First-principles data

| Crystal | Space group | Case | Theory | Remark | Result |
|---|---|---|---|---|---|
| monoclinic HfO2 | - | F–N complex (F_O–N_O), charge 0, on the O site with 3 Hf at 2.04 to 2.14 Å and the O site with 4 Hf at 2.14 to 2.25 Å, atom: F with 3 Hf at 2.11 to 2.31 Å, 3 O at 2.53 to 2.71 Å and 1 N at 2.54 Å, part of the defect | DFT-r2SCAN | - | ground-state partial charge on fluorine from Bader analysis -0.79 e |
| CH3-functionalized a-SiO2 with 4.1 Si-CH3 sites per nm² | - | F atom (bonded to Si of the surface) of reacted hexafluorobutadiene (split into C5H3F5 (with CH3 from the slab, with no bond to the surface) and F (on Si)), θ = 0.69 nm⁻² | r2SCAN on r2SCAN+rVV10 geometries | one small patch, and a learned potential made the glass; other products may be lower | Bader effective charge of fluorine in the ground state -0.84 e; F Bader charge (core-hole state, incl. hole charge) 0.00 e; Bader electron gain ΔN of the adsorbate in response to core ionization (overestimates the transferred charge) 0.12 |
| α-Al2O3 | R-3c | F on O's site next to Zn on Al's site, charge 0, atom: F with 3 Al at 1.89 to 2.15 Å and 1 Zn at 2.36 Å, part of the defect | DFT-r2SCAN | - | ground-state partial charge on fluorine from Bader analysis -0.93 e |
| bare (110) face of RuAl | - | F atom (in C2H6FSi; bonded to Si, and to Ru of the surface) of reacted SiMe3F (split into C2H6FSi (on Ru) and CH3 (on Ru)), θ = 1.00 nm⁻² | r2SCAN on r2SCAN+rVV10 geometries | other products may be lower | Bader effective charge of fluorine in the ground state -0.85 e; F Bader charge (core-hole state, incl. hole charge) -0.10 e; Bader electron gain ΔN of the adsorbate in response to core ionization (overestimates the transferred charge) 0.56 |
| dimerized Si(100) (2×1) with a monolayer of H, one on each dimer atom | - | F atom (in F4S, which has no bond to the surface; bonded to S; F-S 1.56 Å; one of 2 alike) of reacted SF6 (split into F4S (with no bond to the surface) and 2 × F (on Si)), θ = 0.85 nm⁻² | r2SCAN on r2SCAN+rVV10 geometries | other products may be lower; less sure, as electrons probably drifted into a level that the hole pulls down | F Bader charge (core-hole state, incl. hole charge) 0.04 e; Bader electron gain ΔN of the adsorbate in response to core ionization (overestimates the transferred charge) 0.17 |
| InGaZnO4 | P2/m, monoclinic | F–F complex (F_i–F_i), Ga and Zn ordered in rows, charge -2, on the O site with 2 Ga at 1.90 Å and 2 Zn at 1.99 to 2.34 Å, atom: F with 2 Ga at 1.91 to 1.96 Å, 1 Zn at 2.23 Å and 3 O at 2.41 to 2.46 Å, part of the defect | DFT-r2SCAN | - | ground-state partial charge on fluorine from Bader analysis -0.80 e |
| β-Si3N4 (0001) facet functionalized with NH2 at 6.0/nm² and NH at 6.0/nm² | - | F atom (bonded to Hf; one of 2 alike) of intact adsorbed HfF4, θ = 0.67 nm⁻² | r2SCAN on r2SCAN+rVV10 geometries | - | Bader effective charge of fluorine in the ground state -0.68 e; F Bader charge (core-hole state, incl. hole charge) 0.07 e; Bader electron gain ΔN of the adsorbate in response to core ionization (overestimates the transferred charge) 0.15 |